## Mo2S2SeTe (Cm, no. 8)
LDA results
directionally averaged hole effective mass (harmonic mean): 0.910 m0

## Ga2AlN3 (P3m1, no. 156), +1.5% uniaxial strain parallel to [0001]
r2SCAN results
atomic volume: 11.2 Å^3/atom